PBEsol on HSE06 geometries gives the (C_O + N_O) complex in m-zirconia (charge 0, spin 1/2, on the O site with 4 Zr at a mean 2.21 Å and the O site with 3 Zr at a mean 2.09 Å, about C1 symmetry, nucleus: Zr with 5 O at 2.03 to 2.46 Å, 1 C at 2.13 Å and 1 N at 2.15 Å, 2.15 Å from the atom with the most spin) (remark: this charge is never the stable one; the isotropic part is numerically unsure by about 3 MHz; the isotropic part lacks core polarization) an isotropic ⁹¹Zr HFCC of 9.65 MHz. HSE06 predicts that W on Hf's site next to interstitial O in HfZrO4 in Pc (polar orthorhombic phase, Hf and Zr in alternate (001) planes, charge +1, spin 1/2, about C1 symmetry, nucleus: Zr with 8 O at 2.13 to 2.46 Å, 4.4 Å from the atom with the most spin) (remark: hardly checked against measurements for such a metal; this charge is never the stable one; the isotropic part is numerically unsure by about 3 MHz; the isotropic part lacks core polarization) has an isotropic ⁹¹Zr HFCC of 1.15 MHz. DD-PBE0 on HSE06 geometries gives the (As_Si + Zr_Si) complex in alpha-quartz silica (charge 0, spin 1/2, about C1 symmetry, nucleus: Zr with 5 O at 1.92 to 2.84 Å, part of the defect, 3.25 Å from the atom with the most spin) (remark: this charge is never the stable one; the isotropic part is numerically unsure by about 3 MHz; the isotropic part lacks core polarization) an isotropic ⁹¹Zr HFCC of -0.37 MHz. r2SCAN on HSE06 geometries predicts that the (F_O + P_Si) complex in zirconium silicate (ZrSiO₄) in #141 (charge -1, spin 1/2, about C1 symmetry, nucleus: Zr with 7 O at 2.14 to 2.33 Å and 1 F at 2.18 Å, with the most spin) (remark: hardly checked against measurements for such a metal; this charge is never the stable one; much of the isotropic part may be the PAW potential's error; the isotropic part is numerically unsure by about 3 MHz; the orbital term is left out, and may be large; the isotropic part lacks core polarization; in a test radical the isotropic part was over 25% off the all-electron value) has an isotropic ⁹¹Zr HFCC of 59.8 MHz. HSE06 predicts that the (In_Hf + Zr_Hf) complex in monoclinic hafnium oxide (charge +1, spin 1, about C1 symmetry, nucleus: Zr with 7 O at 2.04 to 2.22 Å, part of the defect, 2.15 Å from the atom with the most spin) (remark: the isotropic part is numerically unsure by about 3 MHz; the isotropic part lacks core polarization) has an isotropic ⁹¹Zr HFCC of 5.18 MHz. r2SCAN on HSE06 geometries gives the (C_O + Zr_Al) complex in corundum (alumina) (charge 0, spin 1/2, about C1 symmetry, nucleus: Zr with 5 O at 2.00 to 2.18 Å and 1 C at 2.04 Å, part of the defect, 2.04 Å from the atom with the most spin) (remark: the isotropic part is numerically unsure by about 3 MHz; the isotropic part lacks core polarization; in a test radical the isotropic part was over 25% off the all-electron value) an isotropic ⁹¹Zr HFCC of -176 MHz. DD-PBE0 on HSE06 geometries predicts that the (Li_Ga + Zr_Ga) complex in monoclinic gallium oxide (charge 0, spin 1/2, on the Ga site with 4 O at a mean 1.84 Å and the Ga site with 6 O at a mean 2.00 Å, about C1 symmetry, nucleus: Zr with 6 O at 1.92 to 2.29 Å, part of the defect, 4.48 Å from the atom with the most spin) (remark: the isotropic part is numerically unsure by about 3 MHz; the isotropic part lacks core polarization) has an isotropic ⁹¹Zr HFCC of -0.49 MHz. PBEsol on HSE06 geometries gives the (Zr_Al + Vac_Al) complex in aluminum nitride (AlN) (charge -1, spin 1/2, about C1 symmetry, nucleus: Zr with 5 N at 1.93 to 2.52 Å, part of the defect, 4.27 Å from the atom with the most spin) (remark: the isotropic part is numerically unsure by about 3 MHz; the isotropic part lacks core polarization) an isotropic ⁹¹Zr HFCC of 0.14 MHz.